First-principles data

When a (110)-oriented In4Ni3 surface (space group C2/m) (film 11.6 angstroms in thickness) is calculated with HISS, the computed VBM–CBM gap is 0.00 eV. We ran SG4 on a (10-10)-oriented ordered Cd0.5Hg0.5S surface (space group R-3m) (film 5.9 angstroms in thickness) and found that its computed VBM–CBM gap is 0.31 eV. We ran HSEsol on a (110)-oriented Pt5Ru surface (space group P4/mmm) (film 5.8 angstroms in thickness) and found that its computed VBM–CBM gap is 0.00 eV. We ran r2SCAN meta-GGA on a (10-10)-oriented Al3Pd2RhZr3 surface (space group P-62m) (film 12.4 angstroms in thickness) and found that its computed VBM–CBM gap is 0.00 eV. We ran GGA-PBEsol on a (110)-oriented Al5Ir4Nb surface (space group P4/mmm) (film 4.2 angstroms in thickness) and found that its computed VBM–CBM gap is 0.00 eV. When a (10-10)-oriented V7Ti5 surface (space group P-3m1) (film 8.6 angstroms in thickness) is calculated with HSE12s, the computed VBM–CBM gap is 0.00 eV. We ran HSE06 hybrid DFT on Sn8TeS7 (space group Cm) and found that its computed VBM–CBM gap is 0.95 eV. When W2Mo2S2Te5Se (space group Cm) is calculated with r2SCAN+D3(BJ), the computed VBM–CBM gap is 0.88 eV. We ran HSE06 hybrid DFT on a (11-20)-oriented NiSrGe2 surface (space group R-3m) (film 8.0 angstroms in thickness) and found that its computed VBM–CBM gap is 0.00 eV. When Fr2Se (space group Fm-3m) is calculated with GGA-PBEsol, the computed VBM–CBM gap is 1.28 eV. When a (001) surface slab of Pb2O3 (thickness ≈ 9 Å, Sn substituted for the outermost Pb) is calculated with HSE06 hybrid DFT, the computed VBM–CBM gap is 1.56 eV. We ran HSE06 hybrid DFT on a (100) surface slab of Ni5Pt2Fe2 (thickness ≈ 12 Å, indices referred to the ordered cell, Mn substituted for the outermost Ni) and found that its computed VBM–CBM gap is 0.00 eV. We ran HSE06 hybrid DFT on BiNiLa (space group F-43m) and found that its computed VBM–CBM gap is 0.59 eV. We ran MS1 on Ga2InScO6 (space group Imm2) and found that its computed VBM–CBM gap is 2.85 eV. We ran r2SCAN meta-GGA on the (110) surface of CePt (space group Cmcm) (3.6 Å film) and found that its computed VBM–CBM gap is 0.00 eV. When bulk CePt (CrB type, Cmcm) is measured, the band gap is 0 eV (a metal, no gap). When a (101)-oriented Fe4Mo surface (space group I4/mmm) (film 8.4 angstroms in thickness) is calculated with WC, the computed VBM–CBM gap is 0.00 eV. When YAgOSe (space group R-3m) is calculated with HISS, the computed VBM–CBM gap is 1.97 eV. When a (101)-oriented AlZn4La5 surface (space group P4/mmm) (film 10.9 angstroms in thickness) is calculated with r2SCAN meta-GGA, the computed VBM–CBM gap is 0.00 eV. When a sheet of PdCuBr6 (space group C2/m) (2 layers) is calculated with HSE06+D3(BJ), the computed VBM–CBM gap is 1.46 eV. When Ti2PtAgAl2 (space group P-6m2) is calculated with DFT-LDA, the computed VBM–CBM gap is 0.00 eV. When a two-dimensional structure of TaS2H (space group R3m) (1 monolayer) is calculated with HSE12, the computed VBM–CBM gap is 3.62 eV. We ran HSE06 hybrid DFT on the (101) surface of LiBiF4 (space group I41/a) (4.8 Å film) and found that its computed VBM–CBM gap is 6.58 eV. We ran HSE06 hybrid DFT on a (010)-oriented Ga6P2As3Sb surface (space group Cm) (film 6.0 angstroms in thickness) and found that its computed VBM–CBM gap is 1.34 eV. When a (100)-oriented AlAg8 surface (space group I4/mmm) (film 12.8 angstroms in thickness) is calculated with HISS, the computed VBM–CBM gap is 0.00 eV.